Computed values

Task: estimate the r2SCAN+rVV10 result for the ligand transfer O* + SOBr2 → O-SOBr* + Br*, which hands Br to a top Mg atom (originally bonded to 5 O) on bare MgO(100) (1.41 nm² cell) (remark: the ligand ends on another atom).
Answer: r(Br-Mg) in the product, atoms meant to bond 4.73 Å and new sulfur–oxygen bond length in the product 1.58 Å